Simulation summary

crystal  space group  case  functional  remark  mean Cd-site bond distance (CN = 2) [Å]
SnCdO2  #8  -  rev-vdW-DF2  -  2.319
BaCdF2Cl2  R-3m  on the lattice of BaHgF2Cl2  DFT-PBEsol  doubtful  2.362
Sn5Cd3O8  #8  -  rVV10  -  2.352